DFT results

BLYP predicts that a neutral Mg-on-Zn antisite (site 5 of 5) in MgZn5O6 in Cm (24-atom cell, from the pure elements) (remark: doubtful: it includes the strain energy of another functional's geometry) has a formation enthalpy of -2.62 eV.